| formula | space group | system | theory | remark | result |
|---|---|---|---|---|---|
| AsP | C2/m, #12 | free-standing 2D crystal, number of layers: 1 | vdW-DF | doubtful: it includes the strain energy of another functional's geometry | formation energy 0.15 eV per atom |
| ZrTi$_3$O | Pm-3m, #221 | - | DFT (LDA) | - | density of states within about 0.4 eV of the Fermi level 0.976 states/eV per atom |